Simulation summary

Crystal  Space group  Case  Method  Result
ScAuGa  P-62m  Zn substituting for Ga, 11.1% Zn  OFR2  density of states within about 0.4 eV of the Fermi level 0.342 states/eV per atom
AlCd2AgS4  No. 121  -  DFT-PBEsol  density 4.465 g/cm³; mean distance to the nearest neighbour 2.361 Å; lattice constant a 5.736 Å; lattice constant c 11.03 Å; mean distance from Cd to its 4 nearest neighbours 2.520 Å